diamond (carbon), F_C center by r²SCAN => shortest F–C separation, defect charge 0 1.37 Å, F off-site displacement, q = 0 0.41 Å